h-BN, C_N-O_N pair, at the measured lattice, charge +1, spin 1/2, about Cs symmetry, nucleus: B with 2 N at 1.43 to 1.44 Å and 1 C at 1.51 Å, 1.51 Å from the atom with the most spin; r2SCAN on HSE06 geometries (remark: in a test radical the isotropic part was over 25% off the all-electron value); isotropic hyperfine parameter a for ¹¹B -21.0 MHz; b(¹¹B) (A∥ = a + 2b) -1.59 MHz
β-Si3N4, B_Si-Ge_Si pair, charge 0, spin 1/2, about Cs symmetry, nucleus: B with 4 N at 1.58 to 1.69 Å, part of the defect, 1.69 Å from the atom with the most spin; PBEsol on HSE06 geometries; isotropic hyperfine parameter a for ¹¹B -10.0 MHz; b(¹¹B) (A∥ = a + 2b) 1.20 MHz; nuclear quadrupole coupling constant of ¹¹B 0.75 MHz; Voronoi spin population of the atom -0.007 electrons